crystal, symmetry, case, theory, remark, result
"the aqueous conversion of [TiO(C2H4O2)2(H2O)3]²⁺ (distorted octahedral, singlet, ligand bound by 2 carboxyl O, protonated at carboxyl O ×2) to [Ti(C2H3O2)(C2H4O2)(OH)(H2O)3]²⁺ (octahedral, singlet, ligand bound by 2 carboxyl O, protonated at carboxyl O)", -, "balanced by liquid water; ligand, in any protonation state: acetate", PBE0-D3(BJ)/SMD//B3LYP-D4 with no outer waters, not checked against measurements, standard Gibbs free energy change at 25 °C 8.9 kJ/mol
transition state in the aqueous oxidation of the Si-H bond of Si(CH3)3-H (a cluster model of hydrogen-rich SiC or SiCO) by peracetic acid, -, "3 further explicit waters, etchant at 1 mol/L, one-step oxidation; at this point: Si-O forms, H-O forms, Si-H breaks, O-O breaks and 2 H transfers", ωB97M-V/SMD//B3LYP-D4, "probably too high, as this functional overestimates saddles with a long O-O bond", Wiberg bond index of the Si–H bond to the leaving group 0.62; IAO-derived charge of the silicon center 1.30 e; IAO charge on the leaving H -0.08 e; bond order (Wiberg) of the nascent Si–O bond 0.09
SiO2/Si(001), -, "O dangling bond (backed by one Si) with added OH (charge 0; 3.0 Å into the amorphous SiO2 from the interface; nearest its centre are O at 0.5 Å, H at 0.9 Å and O at 1.1 Å) in a stack", PBEsol on HSE06 geometries, atoms' shifts narrowly missed their lab check; one small model of the interface, "defect-induced initial-state O 1s binding-energy shift for one atom 3.1 Å from the defect center (higher-valued of 2 site types at that distance) 0.13 eV; defect-induced initial-state O 1s core-level shift for one atom 3.4 Å from the defect center 0.17 eV; initial-state ΔBE(Si 2p) due to the defect (single atom, lower ΔBE of 2 site types 3.5 Å from defect center) -0.13 eV; defect-induced initial-state Si 2p binding-energy shift for one atom 3.5 Å from the defect center (higher-valued of 2 site types at that distance) -0.07 eV; defect-induced initial-state O 1s core-level shift for one atom 3.6 Å from the defect center -0.13 eV; defect-induced initial-state Si 2p core-level shift for one atom 3.6 Å from the defect center -0.11 eV"
anatase TiO2 (I41/amd) with F/(F+O) = 0.781% (4.6×10²⁰ cm⁻³), -, "without spin-orbit coupling, periodic arrangement of neutral dopant atoms, undoped bulk r2SCAN cell dimensions", LAK on r2SCAN geometries, the same calculation in HSE06 missed its lab check, "c-axis electron conductivity mass of the pristine host under equivalent rigid-band n-type doping 5.13 m0; free-carrier optical mass for light polarized perpendicular to c (rigid-band host, equal electron concentration) 0.563 m0"
Ca-substituted wurtzite ZnO (25% cation-site substitution), -, "(0001) film, +3% biaxial strain, one Zn36Ca12O48 SQS", r2SCAN+rVV10, not checked against measurements, open-circuit longitudinal sound velocity along the c axis 5.75 km s⁻¹
Ge atom at the [1-210]-axis symmetric tilt grain boundary on the (20-21) plane of hcp Ru, -, 1 solute atom per 0.72 nm², r2SCAN, this method missed its lab check, "impurity segregation energy from substitutional solution in bulk ruthenium, energetically most favourable site (negative if bound) -0.63 eV"
"transition state 1 of the AlCl2(H2O)-OAl(OH)2(H2O) + HF2⁻ reaction in water (Al–O scission, cluster model of Al2O3)", -, "3 further explicit waters, etchant at 1 mol/L, a path on which the metal first binds the new group; at this point: Al-F forms and H transfer", B3LYP-D4/C-PCM, -, length of the Al–O bond to the leaving group 1.908 Å; magnitude of the imaginary wavenumber 118 cm^-1; forming Al–F bond distance 2.639 Å; angle between the incoming and leaving groups at the reaction center 85 deg
monoclinic HfO2, P21/c, "La-C pair (La_Hf–C_O), charge +2, spin 1/2, on the O site with 3 Hf at a mean 2.08 Å, about C1 symmetry, nucleus: Hf with 7 O at 2.02 to 2.27 Å, 3.21 Å from the atom with the most spin", PBEsol on HSE06 geometries, -, atomic spin population (Voronoi partitioning) 0.017 electrons